Computed values

GGA-PBEsol gives CaBiTe3 [C2/m] (remark: doubtful) a static k value of 23.8.

HSE gives Ca₄GaSb [P4/mmm, tetragonal] a density of electronic states g(E) within roughly 0.2 eV on either side of the Fermi level of 0.204 states/eV per atom.

HSE06+D3(BJ) gives HfZrTiS₆ [P3m1, trigonal] (under uniaxial strain of -1.5% in the [112̄0] direction) a computed band gap of 0.87 eV.

HSE gives MgZn2In2O6 [R3m] a computed smallest direct gap of 2.250 eV.

PET-OMAD-S (machine-learned potential) predicts that ordered In₀.₅Ga₀.₅P₀.₅As₀.₅ [P3m1, trigonal] ((101̄0) in-plane biaxial strain of +1.6%) has an atomic volume of 24.6 A^3/atom.

HSE06+D3(BJ) predicts that iodine monobromide (IBr) [P2₁/c, monoclinic] (at a pressure of 1 GPa) (remark: doubtful: it relaxed to a cell whose proportions differ from the given one's by over 8%) has a computed band gap of 2.57 eV.

r²SCAN gives Mn2Al2SiGe [Imma] a volumetric mass density of 5.090 g/cm3, a nearest-neighbor distance averaged over all atoms of 2.478 Å, a lattice parameter a of 5.401 Å, a unit-cell edge length b of 5.402 Å, a c-axis lattice parameter of 11.83 Å and an average bond length from Ge to its 9 closest atoms of 2.605 Å.

GGA-PBEsol gives ordered In₀.₄Al₀.₄Ga₀.₂P₀.₈As₀.₂ [Imm2, orthorhombic] a B_0 of 75 GPa.

M08-HX predicts that NaMgAs [F4̄3m, cubic] has a computed smallest direct gap of 3.772 eV.

B3PW91 gives Ca3Al2Se6 [R3] an atomic volume of 29.4 A^3/atom.

PET-OMat-S (machine-learned potential) gives Ni2GeO4 [Fd-3m] (+1% biaxial strain in the (001) plane) an elastic strain energy of 1.713 meV atom⁻¹ and a mean in-plane stress σ_∥ (positive = tensile) of 2.610 GPa.

vdW-DF-cx gives NOBrF₄ [I4cm, tetragonal] (at a pressure of 3 GPa) an atomic volume of 13.7 A^3/atom.